Calculated properties

| formula | symmetry | system | theory | E_form [eV per atom] |
|---|---|---|---|---|
| SnTaAsO6 | P312 | - | r²SCAN | -1.94 |
| Ga3SbN3As | P3m1 | - | r2SCAN-L | -0.11 |
| LaYO3 | No. 11 | - | r2SCAN+D3(BJ) | -3.71 |
| CsLaS2 | R-3m | - | PET-OMat-S (machine-learned potential) | -1.90 |
| Hf2MoCu | No. 123 | - | r²SCAN | -0.12 |
| ScZrCu6 | P4/mmm | - | r²SCAN | 0.06 |
| AgZn2Ga | No. 160 | - | N12 | -0.04 |
| ZrSc2Al9 | P-3m1 | - | DFT-LDA | -0.51 |
| HfNi2Ge | No. 194 | - | GAM | -0.56 |
| TiTaRe2 | Pmmm | - | MS-PBEl | -0.27 |
| Mg5CdTe3Se3 | Pmm2 | - | PET-OMat-S (machine-learned potential) | -0.88 |
| ZnCdAlGa3O8 | P-1 | - | r²SCAN | -2.04 |
| ZrPdSn | No. 194 | - | PET-OMAD-S (machine-learned potential) | -0.76 |
| ordered SnS1.5Se0.5 | No. 44 | - | HSE | -0.41 |
| LuRhPtAu | Pmmm | - | GGA-PBEsol | -0.80 |
| CaB2GeO6 | R-3 | - | HSE | -2.49 |
| MgGa2O3Se | No. 1 | - | r²SCAN | -1.89 |
| Nb3IrNi2 | No. 123 | - | DFT-LDA | -0.28 |
| YTiB4 | No. 51 | 2 + 2 superlattice | PET-OMat-S (machine-learned potential) | -0.70 |
| ScSbSeTe2 | No. 12 | - | PET-MAD-S 1.6+D3(BJ) (machine-learned potential) | -0.95 |
| Au2CdSiTe4 | I-42m | - | HSE | -0.20 |
| GaB3As2BiSb | No. 8 | - | PET-OMat-S (machine-learned potential) | 0.47 |
| GaSb6P2As5 | No. 160 | - | r²SCAN | 0.17 |
| Ti4AuAsC2 | No. 187 | - | MACE-MPA-0 (machine-learned potential) | -0.80 |